First-principles data

formula  case  functional  remark  surface reaction energy ΔE, each adsorbate in its own cell [eV]
the reaction MoO2Br2* + SiH3* → MoO2Br* + SiH3Br* on Si-terminated hexagonal MoSi2(10-11)  -  r²SCAN+rVV10//rev-vdW-DF2  this method puts whole depositions too far uphill  0.80
reaction CH3C(CH2)CH2* + O* → tmm* + OH* on Mo(111)  tmm: trimethylenemethane  RPBE//rev-vdW-DF2  not checked against measurements  0.01